Simulation summary

According to RPBE//rev-vdW-DF2, the dissociation of adsorbed COOH into adsorbed CO and OH on Si-terminated hexagonal MoSi2(10-11) (remark: the surface itself rearranges) has an ETS − EIS, with the adsorbed reactant as initial state of 0.98 eV.
According to r²SCAN, V_O close to the interface in SiO2/Si(001) model 2 (1.4 Å into the Si from interface 1, total charge 0, reaction: Si-Si + HF → Si-F + H-Si) (remark: one path at one site in one model; may include a change elsewhere in the stack; only H's modes are counted; not checked against measurements) has a zero-point energy contribution to the forward reaction barrier for hydrogen (¹H) of -0.184 eV, a forward-barrier shift from zero-point motion with deuterium of -0.130 eV, a zero-point contribution to the barrier of the back reaction with hydrogen of -0.095 eV, a zero-point correction to the reverse barrier with deuterium of -0.067 eV, a reaction ZPE change, products minus reactants, with ¹H of -0.088 eV and a reaction-energy shift from zero-point motion for ²H of -0.063 eV.
At the a collision-limit estimate on PBE0-D3(BJ) level, the gas-phase reaction AlEt3(PH3) → AlEt3 + PH3 (remark: not checked against measurements) shows a log₁₀ of the upper-bound high-pressure-limit rate coefficient in s⁻¹ at 200 °C of 11.4, a log₁₀ of the upper-bound high-pressure-limit rate coefficient in s⁻¹ at 300 °C of 12.4 and a log₁₀ of the upper-bound high-pressure-limit rate coefficient in s⁻¹ at 400 °C of 13.1.
At the ωB97M-V//ωB97X-D3(BJ) level, the gas-phase dissociation TiCpCl2⁺ → TiCpCl + Cl⁺ (remark: not checked against measurements) shows a 0 K dissociation energy of 9.46 eV.
At the rev-vdW-DF2 level, the reaction CH3NC(CH3)NCH2* → CH3CNCH2* + CH3N* on Ni/Si-terminated NiSi(111) (remark: not checked against measurements) shows a reaction energy with each species adsorbed separately of -0.27 eV.
According to HSE06-D3//r²SCAN+rVV10, SF6 adsorbed on chlorinated rutile TiO2(110) with 2.6 terminal and 2.6 bridging Cl per nm² (coverage 0.87 per nm², intact) (remark: not checked against measurements; depends on the slab's thickness) has an adsorption energy, defined as E(adsorbate/surface) − E(surface) − E(free adsorbate) of -0.45 eV.
According to rev-vdW-DF2, platinum iodide (Pt3I8) (P41212) has a minimum I-Pt distance of 2.625 Å.
At the B2GP-PLYP-D3(BJ)//ωB97X-D3(BJ) level, the gas-phase ion-pair formation e⁻ + Mo(CO)5(PMe3) → Mo(CO)4(PMe3)⁻ + CO⁺ + e⁻ (remark: not checked against measurements) shows a 0 K thermochemical limit for the reaction of 14.43 eV.
At the HSE06//r²SCAN+rVV10 level, hydroxylated rutile SnO2(110), with 4.7 terminal OH and 4.7 bridging OH per nm² (1.29 nm² cell) (remark: sensitive to the slab's thickness) shows a valence band edge of the top half of the slab, referenced to the vacuum level of -8.39 eV and a local LUMO energy in the slab's upper half (vacuum level as zero) of -5.00 eV.
At the r²SCAN on r²SCAN+rVV10 geometries level, a surface Al atom (bonded to 5 O; 1.4 Å below the adsorbate-free surface's top heavy atom) beside the adsorbed product of the step O-H* + MoCl5 → O-MoCl4* + HCl on hydroxylated α-Al2O3(0001), with 15.3 bridging OH per nm² (coverage 0.73 per nm²) (remark: the product may have lower forms) shows a ground-state QTAIM charge of Al of 2.50 e and a Bader charge on core-ionised Al, counting the hole's positive charge of 2.97 e.
According to GGA-PBEsol, monoclinic (P21/c) Hf0.5Zr0.5O2 with C on 12.5% of the cation sites (stress-free, one quasi-random Hf14Zr14C4O64 cell) (remark: not checked against measurements) has a total energy relative to the ferroelectric orthorhombic phase (Pca21) of -46.0 meV per formula unit.
At the r²SCAN + T-matrix and Boltzmann transport level, aluminum-site hafnium (Hf_Al) in aluminum nitride (AlN) (charge +1, no free-carrier scattering, 1e20 defects/cm³) (remark: this method missed its lab check on dopants that give free carriers; the defect's scattering is probably a little low) shows a mean phonon relaxation rate due to defect scattering at 2 THz of 9.7 ns⁻¹, a mean phonon relaxation rate due to defect scattering at 3 THz of 350 ns⁻¹, a mean phonon relaxation rate due to defect scattering at 4 THz of 430 ns⁻¹, a mean phonon relaxation rate due to defect scattering at 6 THz of 95 ns⁻¹, a mean phonon relaxation rate due to defect scattering at 8 THz of 79 ns⁻¹ and a mean phonon relaxation rate due to defect scattering at 12 THz of 75 ns⁻¹.
At the r²SCAN level, an In atom (neighbours O at 2.10, 2.14, 2.18, 2.20, 2.22 and 2.28 Å; nearest metal Ga at 2.86 Å; 4.01 Å from the defect) at an O vacancy (charge +1; the missing O was bonded to 2 In and 1 Ga; nearest metals In at 2.4 Å, In at 2.5 Å, Ga at 3.1 Å, Ga at 3.1 Å and In at 3.5 Å) in reduced-density amorphous InGaZnO4 (ρ = 5.24 g cm⁻³) (remark: not checked against measurements; a learned potential made the glass; this method's Ga and In couplings were 30 to 70% too small in two measured radicals; the isotropic part lacks core polarization; this form is never the stable one in HSE06) shows an isotropic hyperfine parameter a for In-115 of 155 MHz, a smallest-magnitude eigenvalue of the In-115 hyperfine matrix of 152 MHz, a principal value of A(¹¹⁵In) with the second-largest magnitude of 152 MHz and an A_max(¹¹⁵In) (hyperfine principal value of largest magnitude) of 162 MHz.
According to CCSD(T)//ωB97X-D3(BJ), dissociative electron capture by gaseous POBr3 to give POBr2⁻ and atomic bromine (remark: not checked against measurements) has a 0 K thermochemical limit for the reaction of -1.01 eV.
At the r²SCAN on HSE06 geometries level, In on Si's site in diamond cubic Si (Fd-3m) (charge 0, spin 1/2, about Cs symmetry, nucleus: Si with 4 Si at 2.35 to 2.36 Å, 6.14 Å from the atom with the most spin, mean of 2 alike) (remark: the cell is far too small for this state) shows an atomic spin population (Voronoi partitioning) of 0.019 electrons.
At the ωB97M-V/C-PCM//B3LYP-D4 with no outer waters and a literature proton hydration energy level, the aqueous equilibrium [MoO2(H2PO4)(OH)(H2O)2] ⇌ [MoO2(HPO4)(OH)(H2O)2]⁻ + H⁺ (ligand, in any protonation state: phosphate) (remark: the same calculation in ωB97M-V/SMD missed its lab check) shows an acid dissociation exponent at 25 °C of -2.5.